Calculated properties

r²SCAN gives the Nb2Li2Se3S (11-20) surface (P3m1, no. 156) (6.9 Å thick film) an EA of 4.12 eV.
HSEsol predicts that the (110) surface of InGaAs2 (I-42d) (12.5 Å film) has an EA of 3.95 eV.